Computed values

Compound & Space group & Theory & Remark & Highest phonon wavenumber at q = 0 (without LO–TO splitting) [cm^-1] \\
\hline
FrPb2F5 & I4/mmm & PET-MAD-S 1.6 (machine-learned potential) & without LO-TO splitting & 260 \\